HSE06 on r2SCAN+rVV10 geometries run on tetragonal (P42/nmc) ZrO₂ with Ge on 6.25% of the cation sites, the dopants occupying adjacent cation planes in turn, normal to the c axis of the polar phase, fully relaxed Zr₃₀Ge₂O₆₄ supercell (remark: not checked against measurements) finished: shift of the highest occupied level from its position in the polar Pca2_1 phase, using anion alignment = -0.19 eV, ΔEC relative to the polar Pca21 phase (aligned at the anions) = 0.17 eV
HSE06 on r2SCAN+rVV10 geometries run on monoclinic P21/c HfO₂ doped with 6.25% Si on the cation sites, stress-free, Hf₃₀Si₂O₆₄ SQS supercell, one configuration (remark: not checked against measurements) finished: shift of the highest occupied level from its position in the polar Pca2_1 phase, using anion alignment = 0.02 eV, ΔEC relative to the polar Pca21 phase (aligned at the anions) = -0.20 eV
HSE06 on r2SCAN+rVV10 geometries run on HfO₂ in the orthorhombic Pbcn structure with 6.25% Bi on the cation sublattice and 1.56% charge-compensating vacancies on the O sublattice, stress-free, Hf₃₀Bi₂O₆₃ SQS supercell, one configuration (remark: not checked against measurements) finished: shift of the highest occupied level from its position in the polar Pca2_1 phase, using anion alignment = -0.29 eV, ΔEC relative to the polar Pca21 phase (aligned at the anions) = 0.23 eV
HSE06 on r2SCAN+rVV10 geometries run on orthorhombic ZrO₂ (Pbcn, nonpolar) doped with 12.5 cation% Sc and 6.25 anion% F, stress-free, Zr₂₈Sc₄O₆₀F₄ SQS supercell, one configuration (remark: not checked against measurements) finished: shift of the highest occupied level from its position in the polar Pca2_1 phase, using anion alignment = -0.28 eV, ΔEC relative to the polar Pca21 phase (aligned at the anions) = 0.28 eV
HSE06 on r2SCAN+rVV10 geometries run on P21/c Hf₀.₅Zr₀.₅O₂ with 6.25% of the cations replaced by Gd and 6.25% by Ta, stress-free, Hf₁₄Zr₁₄Gd₂Ta₂O₆₄ SQS supercell, one configuration (remark: not checked against measurements; 4f levels left out) finished: shift of the highest occupied level from its position in the polar Pca2_1 phase, using anion alignment = 0.01 eV, ΔEC relative to the polar Pca21 phase (aligned at the anions) = -0.17 eV
HSE06 on r2SCAN+rVV10 geometries run on tetragonal (P42/nmc) ZrO2 with Y on 12.5% of the cation sites, Si on 6.25% of the cation sites and compensating vacancies on 3.12% of the O sites, stress-free, one quasi-random Zr26Y4Si2O62 cell (remark: not checked against measurements) finished: shift of the highest occupied level from its position in the polar Pca2_1 phase, using anion alignment = -0.12 eV, ΔEC relative to the polar Pca21 phase (aligned at the anions) = 0.07 eV
HSE06 on r2SCAN+rVV10 geometries run on HfO₂:Al,Si (antipolar Pbca, Al = 6.25% of cations, Si = 3.12% of cations, compensating V_O = 1.56% of O sites), stress-free, Hf₂₉Al₂SiO₆₃ SQS supercell, one configuration (remark: not checked against measurements) finished: shift of the highest occupied level from its position in the polar Pca2_1 phase, using anion alignment = 0.12 eV, ΔEC relative to the polar Pca21 phase (aligned at the anions) = 0.29 eV
HSE06 on r2SCAN+rVV10 geometries run on Sb-doped antipolar orthorhombic Pbca HfO₂ with 18.8% Sb on the cation sites and 4.69% charge-compensating O vacancies on the O sites, stress-free, Hf₂₆Sb₆O₆₁ SQS supercell, one configuration (remark: not checked against measurements; a more distorted form of the stress-free antipolar phase is lower) finished: shift of the highest occupied level from its position in the polar Pca2_1 phase, using anion alignment = 0.27 eV, ΔEC relative to the polar Pca21 phase (aligned at the anions) = -0.19 eV